Simulation summary

reduced-density amorphous InGaZnO4 (ρ = 4.75 g cm⁻³), O atom (of a hydroxyl; neighbours Zn at 1.90 Å (which has 4 O), In at 2.12 Å (5 O); H at 0.992 Å; 0.99 Å from the defect) at interstitial H (charge -1; as a hydroxyl; nearest metals Zn at 2.5 Å, In at 2.7 Å, In at 2.7 Å, Ga at 2.9 Å and Ga at 3.6 Å) / LAK ΔSCF on r²SCAN geometries (remark: a learned potential made the glass; it may ionize in a larger cell; metals trap two of the electrons, and in HSE06 such forms are almost never as stable as charge +1; without the cell's charged background, about 0.2 eV higher per unit of positive charge) / ΔBE(O 1s) relative to the O mean in the defect-free film: 0.74 eV
amorphous SiO2 surface at a coverage of 4.1 OH per nm², O atom (in C4H10O2Si; bonded to C and Si; one of 2 alike) of the adsorbed product of the step O-H* + O-Si(OEt)3* → (O)2Si(OEt)2* + EtOH (earlier: Si(OEt)4 binds at O-H and loses OEt as EtOH), coverage 0.69 per nm² / r²SCAN ΔSCF on r²SCAN+rVV10 geometries (remark: not checked against measurements; one small patch, and a learned potential made the glass; the surface is metastable, as it has a lower form; the product may have lower forms) / O 1s core-electron binding energy shift (ΔCEBE) relative to O bonded to C and Si in the free TEOS molecule: 0.53 eV / initial-state part of the O 1s shift (relative to O bonded to C and Si in gaseous Si(OEt)4): 1.03 eV / final-state (screening) part of the O 1s shift (relative to O bonded to C and Si in gaseous Si(OEt)4): -0.50 eV
SiO2/Si(110), O atom (bonded to 2 Si at 1.64 to 1.66 Å with an angle of 130°; 2.5 Å from the defect's centre; 0.9 Å into the amorphous SiO2 from the interface) at interstitial H (charge +1; 1.2 Å into the Si from the interface) in a stack / HSE06 ΔSCF (remark: atoms' shifts narrowly missed their lab check; one small model of the interface; includes a wider rearrangement of the stack) / ΔBE(O 1s) vs. the interior mean of defect-free amorphous SiO2: -0.01 eV
a-Al2O3 on a-InGaZnO4, O atom (bonded to 1 H at 0.99 Å, 2 Zn at 2.03 to 2.06 Å and 1 In at 2.23 Å; bonded to the added H; 3.0 Å into the amorphous InGaZnO4 from the interface) at interstitial H (charge +1; 2.2 Å into the amorphous InGaZnO4 from the interface) in a stack / HSE06 ΔSCF (remark: atoms' shifts narrowly missed their lab check; one small model of the interface; includes a wider rearrangement of the stack) / ΔBE(O 1s) vs. the interior mean of defect-free amorphous InGaZnO4: 1.89 eV